DFT results

1. substitutional N on a threefold-coordinated Si site with three C neighbors near the 4H-SiC/SiO2 interface (polar faces), 0.8 Å into the 4H-SiC from interface 1, the Si face, (0001), of 4H-SiC against SiO2: DFT-r2SCAN (remark: one site in one model; the same calculation in HSE06 missed its lab check) defect level (+1/0) above EV of 4H-SiC 0.52 eV